Calculated properties

1. (11-20)-oriented hexagonal CaPd2Al3 surface [P6/mmm]: r2SCAN work function 3.96 eV
2. (10-10)-oriented hexagonal Ti5CuSb3 surface [P63/mcm]: r²SCAN+rVV10 work function 4.39 eV
3. (112)-oriented orthorhombic Zr2Zn3Ga3 surface [Pmmm]: r2SCAN work function 4.26 eV
4. (211)-oriented L12 TiZn3 surface [Pm-3m]: r2SCAN work function 3.98 eV